HfZr2TiS6O2 [C2] by DFT-PBEsol (remark: doubtful: the cell and its end members may not have kept one structure) → enthalpy of mixing ΔH<sub>mix</sub> from the C222 end members HfZr<sub>2</sub>TiO<sub>8</sub> and HfZr<sub>2</sub>TiS<sub>8</sub> 206.9 meV atom⁻¹